Calculated properties

| compound | case | method | remark | polarization switching barrier [meV per 4-atom cell] |
|---|---|---|---|---|
| monolayer GeSe in the SnS structure | ε_biaxial = -4%, homogeneous +P to −P switching, clamped cell | HSE06 on r2SCAN+rVV10 geometries | not checked against measurements; not at this method's own saddle | 263.52 |